{"formula": "CoGaNbO6", "sg": "Pnc2", "xc": "r2SCAN+U", "theoretical bandgap energy [eV]": 0.0}